{"compound": "Sb segregant at the coincidence interface between Cu(111) and β-Si3N4(0001)", "system": "most stable site, one solute atom per 0.50 nm², matched at 9:1 surface cells, rotated by 0°, Si3N4 strained by -0.3% and -0.3%", "method": "r2SCAN", "remark": "an idealized interface, with no sites tried inside the Si3N4", "nearest Cu neighbour distance from the Sb solute [angstrom]": 2.55, "nearest N neighbour distance from the Sb solute [angstrom]": 3.43, "Bader charge of the antimony solute [e]": 0.10, "Hirshfeld spin moment of the Sb solute [μB]": 0.00, "atomic volume of the Sb solute (Voronoi) [Å³]": 14.7}